Calculated properties

Formula & Space group & System & Functional & Remark & Result \\
\hline
breaking of the Si-O bond in a cluster model of SiO$_2$, Si(OH)F$_2$-OSiH$_3$, on reaction with OH⁻ in the aqueous phase & - & no further explicit waters, etchant at 1 mol/L, associative path & B3LYP-D4/C-PCM & this method missed its lab check; with so few waters the barrier may be far off & Gibbs free energy at 25 °C of the upper point relative to the lower point (points taken from the ωB97M-V barrier) 82.4 kJ/mol \\
the aqueous cleavage of the Si-H bond of Si(SiH3)(OH)2-H (a cluster model of silicon) by acid hydrolysis with H3O⁺ & - & 3 further explicit waters, etchant at 1 mol/L, direct path with no adduct & r2SCAN-D4/SMD//B3LYP-D4 & this method missed its lab check; the change with temperature is unreliable; probably too high, as the hydronium must stay beside the bond & log10(k$_{Eyring}$/s⁻¹) per bond at 80 °C with 1 mol/L etchant -2.2; log10(k$_{Eyring}$/s⁻¹) per bond at 160 °C with 1 mol/L etchant -1.2 \\
the gas-phase dissociative ionization e⁻ + NiMe2(cod) → NiMe(cod)⁺ + CH3 + 2 e⁻ & - & cod: 1,5-cyclooctadiene & B2GP-PLYP-D3(BJ)//ωB97X-D3(BJ) & not checked against measurements; a ground state's spin is unsure & reaction threshold energy from thermochemistry at 0 K 8.31 eV \\
H_i near the SiO$_2$/4H-SiC(11$\bar{2}$0) interface & - & 4.3 Å into the amorphous SiO2 from interface 1, bonded to 1 O at charge +1, bonded to 1 Si at charge -1 & HISS & one site in one model; shallow levels aren't counted & favored charge state with the Fermi energy at the 4H-SiC VBM 1 e; stable defect charge in the n-type limit (E$_F$ = E$_{CBM}$) of 4H-SiC -1 e \\
rhombohedral BaO$_3$Ti & - & niobium atom occupying a titanium lattice site & DD-RSH-CAM & this method missed its lab check on levels & ZPL energy for hole capture by the 0 charge state 3.76 eV; reorganisation energy λ for hole capture by a centre of charge 0 1.11 eV; mean phonon energy ħω for hole capture at q = 0 79 meV; HR factor S, lower limit (h⁺ capture, charge state 0) 14.0; classical hole capture barrier (q = 0) 1.59 eV; emission peak energy for radiative hole capture in charge state 0 2.65 eV \\
hexagonal NbSi$_2$ & P6$_2$22 & oxygen interstitial defect, most stable site, O next to 2 Si, O taken from H2O with release of H2 & RPBE on rescaled r2SCAN geometries & not checked against measurements & energy of solution ΔE$_{sol}$ (ZPE not included) 2.51 eV; ZPE-corrected solution energy (ZPE from r2SCAN) 2.30 eV \\
pristine (110) surface of rutile SnO$_2$ & - & ordered monolayer of the thiol C10H5F17S (R-SH → RS* + H*, R = 1H,1H,2H,2H-perfluorodecyl, H* on a surface anion) & r2SCAN+rVV10 on rev-vdW-DF2 geometries & this kind of calculation missed its lab check; sensitive to the slab's thickness & packing density with the lowest energy per molecule among 1.86, 2.33 and 3.11 1.86 molecules/nm² \\
amorphous In-Ga-Zn-O (In:Ga:Zn = 1:3:2) & - & Ga atom (bonded to 4 O; 2.95 Å from the defect) at an O vacancy (charge +2; the missing O was bonded to 2 Ga and 1 Zn; nearest metals Ga at 2.0 Å, Zn at 2.2 Å, Ga at 2.2 Å, Ga at 2.9 Å and Ga at 2.9 Å) & r²SCAN & such values missed their lab check; a learned potential made the glass & C_Q(⁷¹Ga) 23.0 MHz; η$_Q$ 0.34 \\
Mo(110) with a (2×1) half-layer of O in threefold hollows & - & band of the in-plane vibration of H bonded to three Mo (the lower in wavenumber of 2 such; 2 modes per cell) at the reacting site after the step H2 → H* + H* (H2 dissociates at a bond to H), 1.1 nm² cell & r2SCAN+rVV10 & such values missed their lab check in r2SCAN+rVV10; the product may have lower forms & minimum harmonic wavenumber among the band's modes 685 1/cm; highest harmonic frequency in the band 700 1/cm \\
baddeleyite-type HfO$_2$ & - & tin atom occupying a hafnium lattice site adjacent to a calcium atom occupying a hafnium lattice site, charge -1, spin 1/2, about C1 symmetry, nucleus: Sn with 6 O at 2.00 to 2.13 Å, part of the defect, 2.0 Å from the atom with the most spin & HSE & this charge is never the stable one & atomic spin population (Voronoi partitioning) -0.007 electrons; integrated s spin density inside the atomic PAW sphere -0.003 electrons; p-projected spin magnetization within the atom's PAW sphere -0.006 electrons; integrated d spin density inside the atomic PAW sphere -0.002 electrons; f-orbital spin population in the atom's PAW sphere 0.001 electrons \\
amorphous ZrSiO4 & - & one Ar atom, at one cell's bottleneck, in a ring of 5 Zr, 4 Si and 9 O atoms, centred 1.83 Å from the nearest atom of the undisturbed glass, closest contact Ar to O 2.57 Å & r2SCAN+rVV10 & a learned potential made the glass; bonds of the glass change & length of the jump through the saddle point 4.7 Å; maximum net host-atom displacement Δr$_{max}$ for the jump 0.2 Å; single-jump E$_a$ from the less stable side (coarser settings) 1.05 eV; hopping barrier for that one jump from its deeper minimum, using coarser settings 1.21 eV \\
Mg-doped AlP (F-43m, 7.6×10²⁰ cm⁻³, 3.12% of Al sites substituted) & - & periodic array of neutral dopants, at the undoped r2SCAN lattice, no spin-orbit coupling & LAK on r2SCAN geometries & the same calculation in HSE06 missed its lab check & computed change in E$_g$ on adding as many holes to the undoped host in jellium 0.025 eV; hole optical mass in the jellium-doped pure host at equal carrier density 0.674 m0; ħω_p (unscreened, undoped host with jellium background, equal hole density) 1.25 eV \\